[a mean-field microkinetic model on r2SCAN+rVV10//rev-vdW-DF2 (worse than guessing on published processes)] thermal (plasma-free) ALD of Ru on Ru(0001), Ru(CO)5 + H2 chemistry, doses: 10 Pa for 2 s then 100 Pa for 10 s, with 5 s purges (remark: this model missed its lab check; the model has no sink for the precursor's carbon, so any that stays limits growth; unlimited, CVD-like growth from an endless supply of gas): net Ru growth per cycle at 100 °C = 1.9 atoms/nm²